Computed values

- Ga1 Mg4 Sn5 (P4/mmm, no. 123): DFT-PBEsol (remark: without LO-TO splitting) highest phonon wavenumber at q = 0 (without LO–TO splitting) 201 cm^-1
- Ca1 Rb2 Se4 Sn2 (C2/m, no. 12): DFT-PBEsol (remark: without LO-TO splitting) highest phonon wavenumber at q = 0 (without LO–TO splitting) 213 cm^-1
- Au1 Mg2 Sn1 (P4/mmm, no. 123): DFT-PBEsol (remark: without LO-TO splitting) highest phonon wavenumber at q = 0 (without LO–TO splitting) 240 cm^-1
- Ge1 Hg1 S1 (P3m1, no. 156): PET-OMat-S (machine-learned potential) (remark: without LO-TO splitting) highest phonon wavenumber at q = 0 (without LO–TO splitting) 362 cm^-1
- Hf1 O6 Pt2 (P-31m, no. 162): DFT-PBEsol (remark: without LO-TO splitting) highest phonon wavenumber at q = 0 (without LO–TO splitting) 741 cm^-1
- SrPdSi3 (I4mm): PET-OMAD-S (machine-learned potential) (remark: without LO-TO splitting) highest phonon wavenumber at q = 0 (without LO–TO splitting) 363 cm^-1
- Ca9 In4 (I4/m, no. 87): PET-OMat-S (machine-learned potential) (remark: without LO-TO splitting) highest phonon wavenumber at q = 0 (without LO–TO splitting) 177 cm^-1
- Br6 Pb1 Rb1 Tl1 (P312, no. 149): DFT-PBEsol (remark: without LO-TO splitting) highest phonon wavenumber at q = 0 (without LO–TO splitting) 146 cm^-1
- ordered HgSe0.4Te0.6 (I-4m2, no. 119): Stillinger-Weber (force field) (remark: without LO-TO splitting) highest phonon wavenumber at q = 0 (without LO–TO splitting) 204 cm^-1
- B3N2P (I-4m2): PET-OMAD-S (machine-learned potential) (remark: without LO-TO splitting) highest phonon wavenumber at q = 0 (without LO–TO splitting) 1013 cm^-1
- Br4 Cs2 Pb1 (C2/m, no. 12): PET-OMAD-S (machine-learned potential) (remark: without LO-TO splitting) highest phonon wavenumber at q = 0 (without LO–TO splitting) 123 cm^-1
- Cu2 Se2 Sr1 (P-3m1, no. 164): MACE-MPA-0 (machine-learned potential) (remark: without LO-TO splitting) highest phonon wavenumber at q = 0 (without LO–TO splitting) 167 cm^-1
- Cl6 Li2 Te1 (P-31m, no. 162): SevenNet-0+D3(BJ) (machine-learned potential) (remark: without LO-TO splitting) highest phonon wavenumber at q = 0 (without LO–TO splitting) 318 cm^-1
- yttrium orthoaluminate (YAlO3) (Pmc21, no. 26): DFT-PBEsol (remark: without LO-TO splitting) highest phonon wavenumber at q = 0 (without LO–TO splitting) 803 cm^-1
- Ge1 O6 Pb1 Te1 (P312, no. 149): SevenNet-0 (machine-learned potential) (remark: without LO-TO splitting) highest phonon wavenumber at q = 0 (without LO–TO splitting) 650 cm^-1
- Cu1 Pt4 (R-3m, no. 166): PET-OMat-S (machine-learned potential) (remark: without LO-TO splitting) highest phonon wavenumber at q = 0 (without LO–TO splitting) 234 cm^-1
- Ge2 O6 V1 (C2/c, no. 15): CHGNet 0.3.0 (machine-learned potential) (remark: without LO-TO splitting) highest phonon wavenumber at q = 0 (without LO–TO splitting) 816 cm^-1
- Ta2 Zr1 (P63/mmc, no. 194): PET-MAD-S 1.6 (machine-learned potential) (remark: without LO-TO splitting) highest phonon wavenumber at q = 0 (without LO–TO splitting) 199 cm^-1
- Ag2 Hg1 Se1 Si1 Te3 (Cm, no. 8): PET-OMat-S (machine-learned potential) (remark: without LO-TO splitting) highest phonon wavenumber at q = 0 (without LO–TO splitting) 373 cm^-1
- Ca1 O3 (Aea2, no. 41): MACE-MPA-0 (machine-learned potential) (remark: without LO-TO splitting) highest phonon wavenumber at q = 0 (without LO–TO splitting) 869 cm^-1
- Co4NiAl3 (R3m): PET-OMat-S (machine-learned potential) (remark: without LO-TO splitting) highest phonon wavenumber at q = 0 (without LO–TO splitting) 366 cm^-1
- Ca3 Sn1 (P63/m, no. 176): DFT-PBEsol (remark: without LO-TO splitting) highest phonon wavenumber at q = 0 (without LO–TO splitting) 211 cm^-1
- Au3 In2 Pd4 (C2/m, no. 12): DFT-PBEsol (remark: without LO-TO splitting) highest phonon wavenumber at q = 0 (without LO–TO splitting) 180 cm^-1
- Co4 Ga3 Zn1 (P4/mmm, no. 123): PET-OMat-S (machine-learned potential) (remark: without LO-TO splitting) highest phonon wavenumber at q = 0 (without LO–TO splitting) 257 cm^-1